First-principles data

According to DFT (r2SCAN), a (100) slab of intermetallic Hf4RuRh3 (#139) (9.0 Å film) has a density of states within about 0.2 eV of the Fermi level of 0.523 states/eV per atom. At the HSE12 level, a thin (110)-oriented layer of intermetallic YScAgCu (about 10 Å thick, with Lu for the outermost Y) shows a density of states within about 0.2 eV of the Fermi level of 0.593 states/eV per atom. According to hybrid DFT (HSE06), a (100) slab of intermetallic Ca6ZnAl (#139) (7.9 Å film) (remark: doubtful) has a density of states within about 0.2 eV of the Fermi level of 0.780 states/eV per atom. At the HSEsol level, a (010) slab of palladium telluride (Pd5Te) (#12) (11.9 Å film) shows a density of states within about 0.2 eV of the Fermi level of 0.432 states/eV per atom. At the DFT-PBEsol level, the (001) surface of Nb2W8Mo (C2/m) (6.8 Å film) shows a density of states within about 0.2 eV of the Fermi level of 0.968 states/eV per atom. According to N12, a thin (100)-oriented layer of lanthanum rhodium antimonide (LaRhSb2) (about 13 Å thick (on the ordered crystal's own axes)) has a density of states within about 0.2 eV of the Fermi level of 0.701 states/eV per atom. According to HSEsol+SOC, a (110) slab of intermetallic CaLaPdAu (#216) (10.2 Å film) has a density of states within about 0.2 eV of the Fermi level of 0.614 states/eV per atom. According to DFT (LDA), a (001) film of La3Ag2Al4 (about 8 Å thick (on the ordered crystal's own axes), with Zn for the outermost Al) has a density of states within about 0.2 eV of the Fermi level of 0.847 states/eV per atom.